Calculated properties

## AlBNP (No. 38)
r2SCAN+rVV10 results
ΔEf: -0.21 eV/atom

## Au2PdSn (No. 12), at a pressure of 0.5 GPa
DFT (PBE) results
volume per atom: 19.1 Å^3/atom

## TaNbCN (No. 156), +1% uniaxial deformation along [1-100]
PET-OMAD-S (machine-learned potential) results
strain energy Es: 1.432 meV per atom
applied uniaxial stress (σ > 0 for tension): 4.049 GPa

## B2PN (P-4m2)
PET-OMAD-S (machine-learned potential) results
lowest zone-center optical phonon frequency (negative if imaginary): 396.2 1/cm

## PdAuBi8 (C222), -2.25% uniaxial strain along [010]
LAK results
near-Fermi-level density of states (DOS, window half-width ≈ 0.2 eV): 0.558 states/eV per atom

## ordered CdSe0.5Te0.5 (No. 160)
DFT (PBE) results
remark: doubtful: it includes the strain energy of another functional's geometry
energy difference ΔE with respect to the Cm phase: -0.16 meV per atom

## Co3Mn2S2 (No. 166), (0001)-plane biaxial strain: -4.5%
DFT-LDA results
near-Fermi-level density of states (DOS, window half-width ≈ 0.2 eV): 0.776 states/eV per atom
spin polarization near the Fermi level: 68.24 %
highest spin magnetic moment among all atomic sites: 3.331 Bohr magnetons

## Ba2Hf7S16 (No. 148)
SevenNet-l3i5+D3(BJ) (machine-learned potential) results
bulk modulus K: 80 GPa

## RuIr (No. 221), in the RuTa lattice
DFT (PBE) results
spin polarization near the Fermi level: -21.07 %
highest spin magnetic moment among all atomic sites: 1.054 Bohr magnetons

## ordered WSe1.5S0.5 (No. 8), (100)-plane biaxial strain: -1.5%
PBE+D3(BJ) results
mh* (harmonic average over directions): 0.878 m_e
strain energy Es: 6.980 meV per atom
direction-averaged in-plane stress σip (positive for tension): -3.881 GPa

## BaSrF4 (P4/nmm), +0.5% biaxial strain in the (001) plane
DFT (PBEsol) results
strain component in the direction normal to (001): -0.410 %

## Nb2CSi (No. 166)
DFT-LDA results
ΔEf: -0.50 eV/atom